Computed values

DFT (r2SCAN) gives Rb2AlH2F3 (Cmmm) an incompressibility of 26 GPa.